1. Ni9MnTa2 (#123): r2SCAN DOS at the Fermi level (SOC included) 0.18 per eV per atom, E_coh (SOC) 5.22 eV/atom